Within PBE, InAlO3 (space group R32) is found to have a Hill shear modulus of 83.65 GPa, an E_VRH of 218.3 GPa, an elastic stiffness coefficient c11 of 330.0 GPa, an elastic stiffness coefficient c12 of 157.5 GPa and an elastic stiffness coefficient c13 of 108.2 GPa.